First-principles data

Crystal  Symmetry  Method  Result  experiment
LiMnFeO$_{3}$  No. 8  r²SCAN+U  density 3.90 g/cm³  -
MgSc2O4  P-1  r²SCAN+U  density 3.76 g/cm³  -
ScRhCu$_{2}$  No. 28  r²SCAN  density 8.10 g/cm³; energy above competing phases 48 meV/atom; cohesive energy 4.80 eV/atom; states at Fermi level 0.31 per eV per atom  -
NbVS$_{4}$  No. 59  r²SCAN+rVV10  density 4.05 g/cm³; energy above competing phases 38 meV/atom; cohesive energy 5.13 eV/atom  -
Co$_{3}$Te$_{4}$  No. 227  r²SCAN  density 7.45 g/cm³; energy above competing phases 58 meV/atom; cohesive energy 3.41 eV/atom; states at Fermi level 0.25 per eV per atom  -
Be$_{3}$In$_{2}$O$_{4}$  No. 35  r²SCAN  density 5.10 g/cm³; energy above competing phases 50 meV/atom; cohesive energy 5.34 eV/atom; states at Fermi level 0.04 per eV per atom  -
orthorhombic TmB12C2  #71  r²SCAN  density 4.73 g/cm³; energy above competing phases 151 meV/atom; states at Fermi level 0.10 per eV per atom  -
ZrTiO$_{4}$  No. 13  r²SCAN+U  density 5.28 g/cm³  ZrTiO4 (orthorhombic, Pbcn): density 5.15 g/cm³ (theoretical density from unit cell)
NiInO$_{3}$  No. 146  r²SCAN+U  density 6.75 g/cm³; energy above competing phases 137 meV/atom  -
FeCoRhSbAs$_{4}$  No. 36  r²SCAN+rVV10  density 7.79 g/cm³; energy above competing phases 123 meV/atom; cohesive energy 4.09 eV/atom; states at Fermi level 0.35 per eV per atom  -
Ti$_{3}$Mo  No. 166  r²SCAN  density 6.01 g/cm³; cohesive energy 4.93 eV/atom; states at Fermi level 1.247 per eV per atom  -
NaPb$_{3}$PmO$_{5}$  No. 51  r²SCAN  density 6.77 g/cm³; energy above competing phases 91 meV/atom  -